1. SrMg2PtSi (strontium magnesium platinum silicide) [I4mm], (100) slab, slab thickness = 11.0 Å: r²SCAN mean distance to the nearest neighbour 2.663 Å, distance between the film's outermost nuclei 8.893 Å, shortest distance between two atoms 2.315 Å
2. LaAgAl4Ge2 [R-3m], (10-10) surface, 4.9 Å film: DFT-LDA work function 4.49 eV
3. AlGaSSe2(010) surface [Cc], slab thickness = 5.7 Å: r2SCAN+SOC (remark: doubtful: it includes the strain energy of another functional's geometry) surface energy 0.37 J/m2
4. Pt-Ag-Bi compound PtAgBi6 [R-3], (11-20) slab, slab thickness = 7.0 Å: HSE computed band gap 0.00 eV
5. KTcCl3 (potassium technetium chloride) [Cc], neutral native Tc interstitial, calculated in a cell of 40 atoms: GGA-PBEsol net spin moment of the cell 1 μB, largest spin moment on one atom 0.551 μB
6. ordered SnSi2.5Ge0.5C3 [Cm]: PET-OMat-S (machine-learned potential) shear modulus (Hill average) 108.4 GPa, Young's modulus (Hill average) 262.8 GPa, Poisson's ratio (Hill average) 0.212, Vickers hardness (empirical estimate) 16.37 GPa
7. MoSi2C3 [P63mc], P substituting for C (next to 3 Mo and 1 Si), 1 in 24: r²SCAN lattice constant a 3.110 Å, lattice constant c 16.34 Å, mean distance from the doped site to its 4 nearest neighbours 2.318 Å, change in volume per atom 2.059 %
8. ordered In0.6Al0.4P0.6As0.4 [Imm2], neutral In antisite on the As site (next to 4 In), 30-atom simulation cell, with respect to the elemental phases: HSE (remark: doubtful: it includes the strain energy of another functional's geometry) formation energy 2.86 eV
9. V-Au compound VAu3 [P4/nmm]: SevenNet-l3i5 (machine-learned potential) (remark: doubtful: it relaxed to a cell whose proportions differ from the given one's by over 8%; without LO-TO splitting) highest zone-center phonon frequency 230 cm-1
10. Ba4AgAuO4F2 [C2/m]: r²SCAN shear modulus (Hill average) 12.26 GPa, Young's modulus (Hill average) 33.95 GPa, energy of mixing from Ba2AuO2F and Ba2AgO2F in the R-3m structure 0.359 meV/atom, Poisson's ratio (Hill average) 0.385, longitudinal speed of sound in a polycrystal 3.333 km/s, transverse speed of sound in a polycrystal 1.443 km/s
11. ordered Cu2HgSiTe3.5S0.5 [P1]: r²SCAN volume 27.0 Å³/atom
12. TaNb2N3 (tantalum niobium nitride) [Imm2], neutral N-site vacancy (site 2 of 4), calculated in a cell of 24 atoms: r2SCAN-L density of states within about 0.4 eV of the Fermi level 0.276 states/eV per atom
13. tetragonal TiSrO3, Ru incorporated on the Sr sublattice, 1-in-8 replacement: r²SCAN substitution energy 8.77 eV
14. RbBaBr3 (rubidium barium bromide) [Pmmn]: PBEsol+D3(BJ) (remark: doubtful) hole mass (harmonic mean over directions) 3.008 m_e
15. ZrPt5As (zirconium platinum arsenide) [P4/mmm], neutral Zr-site vacancy, 28-atom simulation cell, with respect to the elemental phases: GGA-PBEsol formation energy 3.95 eV
16. 1T-TiS2, Ca incorporated on the Ti sublattice, 1-in-9 replacement: rVV10 density of states within about 0.4 eV of the Fermi level 0.307 states/eV per atom
17. Ca-Ir-Sn compound CaIr2Sn2 [P4/nmm]: GGA-PBEsol bulk modulus 122 GPa
18. Ba-Zn-Al compound Ba2ZnAl7 [P-4m2]: r²SCAN lattice constant a 4.539 Å, lattice constant c 11.34 Å
19. Zr5AlC2 (zirconium aluminum carbide) [P-6m2], Sn incorporated on the Al sublattice, 1-in-4 replacement: r²SCAN density of states within about 0.4 eV of the Fermi level 0.482 states/eV per atom
20. MnPt3O6 (manganese platinum oxide) [Cmmm], neutral O-site vacancy (3-fold site), calculated in a cell of 30 atoms: r²SCAN (remark: not the ground state; doubtful: the moment doesn't fit the electron count, so bands are partly filled on this k-mesh) computed gap between filled and empty levels 0.000 eV
21. Y-Ni-Cu compound YNi2Cu4, thin (101)-oriented layer, about 8 Å thick, orientation given in the ordered crystal's axes, with gold in place of the outermost copper: GGA-PBEsol mean distance to the nearest neighbour 2.430 Å, height between the outermost atoms 6.610 Å, distance from a replaced site to the nearest atom of the rest of the film 2.498 Å
22. Bi2Ti4O11 (bismuth titanium oxide) [P-1], S incorporated on the O sublattice (site 5 of 6), 1-in-22 replacement: mBEEF computed widest gap near the Fermi level 2.642 eV, computed gap between filled and empty levels 2.642 eV; vs experimental value: undoped Bi2Ti4O11 (monoclinic, C2/c): optical gap 3.24 eV (powder, UV-Vis diffuse reflectance)
23. ordered Sn0.25Ge0.75Se0.75Te0.25(11-20) surface [R3m], slab thickness = 10.1 Å: HSE ionization energy 5.02 eV
24. Nb-Rh compound NbRh [Pmma], Ti incorporated on the Nb sublattice (site 2 of 2), 1-in-12 replacement: PET-MAD-S 1.6 (machine-learned potential) substitution energy -0.64 eV